Computed values

When LuMoN3 in R3c, rhombohedral is calculated with LDA (remark: doubtful: it includes the strain energy of another functional's geometry), the formation energy per atom is -1.17 eV/atom.